Simulation summary

compound  system  theory  remark  isotropic hyperfine parameter a for zirconium-91 [MHz]
baddeleyite (zirconium(IV) oxide)  N_O–Hᵢ center, charge -1, spin 1/2, on the O site with 3 Zr at a mean 2.09 Å, about C1 symmetry, nucleus: Zr with 7 O at 2.09 to 2.27 Å, 3.3 Å from the atom with the most spin  r2SCAN on HSE06 geometries  hardly checked against measurements for such a metal; this charge is never the stable one; much of the isotropic part may be the PAW potential's error; the isotropic part is numerically unsure by about 3 MHz; the orbital term is left out, and may be large; the isotropic part lacks core polarization; in a test radical the isotropic part was over 25% off the all-electron value  27.5